Computed values

Calculations on C<sub>18</sub>H<sub>4</sub>Cl<sub>4</sub>N<sub>4</sub>S<sub>4</sub> [No. 2] (at 2 GPa) with TASK yield a directionally averaged hole effective mass (harmonic mean) of 0.980 m₀.